Calculated properties

Compound & Space group & Case & experimental value & Functional & Remark & Result \\
\hline
(110)-oriented O$_{5}$Ta$_{2}$ surface & Cmmm & slab thickness = 7.4 Å & O5Ta2 (phase not stated): electron affinity 3.3 eV & HSE06@PBE & - & electron affinity 3.29 eV \\
TaNbTe8 & P422 & (100) surface, 19.9 Å film & - & PBE & - & average nearest-neighbour interatomic distance 2.902 Å; geometric slab thickness excluding atomic radii 17.45 Å; shortest interatomic distance 2.867 Å \\
YSc3B8 & P6/mmm & - & - & MACE-MPA-0 (machine-learned potential) & - & bulk modulus B 209 GPa \\
(11-20)-oriented O$_{3}$Sc$_{2}$ surface & R-3 & slab thickness = 5.4 Å & - & PBE & - & electron affinity 1.98 eV \\
(10-10)-oriented AlGa$_{5}$N$_{6}$ surface & P31m & slab thickness = 9.5 Å & - & HSE06@PBE & - & electron affinity 3.45 eV \\
(001)-oriented CdO surface & Fm-3m & slab thickness = 18.8 Å & bulk CdO (rock-salt, Fm-3m): band gap 0.8 eV (298 K, indirect) & WC & - & computed band gap E$_{g}$ 0.00 eV \\
Cu2InAl3 & Fmm2 & - & - & PET-OMat-S (machine-learned potential) & - & mean atomic volume 16.2 Å³ per atom \\
PtSe$_{2}$ & - & antimony at the selenium position (Sb$_{Se}$) in a sheet, 7.14% Sb doping & - & PBEsol & doubtful & vacuum work function 5.50 eV \\
RuCoNi2Si8 & Cmmm & Ag substituting for Ni, 1 in 4 & - & PBE & - & average DOS within approximately ±0.4 eV of the Fermi level 0.251 states/eV per atom \\
Ca$_{4}$S$_{3}$Se & Pm-3m & - & - & r²SCAN & - & Debye temperature from elastic constants 429.8 K \\
H$_{2}$O$_{6}$V$_{2}$Zr & P-3m1 & - & - & LAK & - & computed minimum direct energy gap 3.302 eV \\
Sn3GeS8 & I-42m & - & - & PBE+D3(BJ) & - & volumetric mass density 3.853 g/cm^3; average nearest-neighbour interatomic distance 2.354 Å; lattice parameter along the a axis 5.227 Å; lattice constant c 21.62 Å; average distance from Ge to its 4 nearest neighbors 2.258 Å; average distance from Sn to its 4 nearest neighbors 2.428 Å \\